Simulation summary

Crystal  Case  Method  Remark  Result
decomposition of surface-bound MoO$_{2}$Cl$_{2}$ to surface-bound MoOCl$_{2}$ and O on Mo(110) with 10.7 coadsorbed NH per nm²  1.12 nm² cell  harmonic transition-state theory on optB88-vdW//rev-vdW-DF2  the same calculation in rev-vdW-DF2 missed its lab check on clean surfaces' barriers; the layer rearranges into a higher form than its reference, and a lower one may exist; may be too fast, as any rise to the separated fragments isn't counted  log10 of the forward rate constant in s⁻¹ (200 °C) 3.3; log10 of the forward rate constant in s⁻¹ (300 °C) 5.1; log10 of the forward rate constant in s⁻¹ (400 °C) 6.3; log10 of the reaction probability per collision from the gas (300 °C, if the layer doesn't block it) 0.0
the reaction CHC* → CH* + C* on Ru(10-15)  -  harmonic transition-state theory on optB88-vdW//rev-vdW-DF2  the same calculation in rev-vdW-DF2 missed its lab check on barriers  log10 of the forward rate constant in s⁻¹ (200 °C) -0.9; log10 of the forward rate constant in s⁻¹ (300 °C) 1.5; log10 of the forward rate constant in s⁻¹ (400 °C) 3.2; log10 of the backward rate constant in s⁻¹ (300 °C, per site at unit coverages) 3.3